| Formula | Symmetry | Theory | Modulus of elasticity in shear [GPa] | Young's modulus E [GPa] | Poisson's ratio | ρ [g cm⁻³] | Bulk modulus B [GPa] | Elastic anisotropy (universal index) |
|---|---|---|---|---|---|---|---|---|
| CaIn2Y3 | Pmma | r2SCAN | 33.6 | 82.6 | 0.23 | 5.16 | 50.7 | 0.19 |